First-principles data

Hf2 N3 Ti2 [C2/m, no. 12], (101)-oriented surface by DFT (r2SCAN) => work function Φ 2.76 eV
Rh1 W1 [Pmma, no. 51], (001)-oriented surface by DFT (r2SCAN) => work function Φ 4.89 eV
auricupride (Cu$_3$Au), (221)-oriented surface by DFT (r2SCAN) => work function Φ 4.70 eV
N1 Sn1 Ti2 [P6$_3$/mmc, no. 194], (10-12)-oriented surface by DFT (r2SCAN) => work function Φ 3.55 eV
Mo3 Nb4 W2 [P-3m1, no. 164], (12-33)-oriented surface by DFT (r2SCAN) => work function Φ 3.90 eV
Co1 Er1 Th1 [P2$_1$/m, no. 11], (001)-oriented surface, NSP calculation by DFT (r2SCAN) => work function Φ 3.00 eV
Ta2Cr2C3 [C2/m], (31-1) surface, no spin by DFT-PBEsol => work function Φ 4.13 eV
B2 ZrRu, (211)-oriented surface by DFT (r2SCAN) => work function Φ 3.30 eV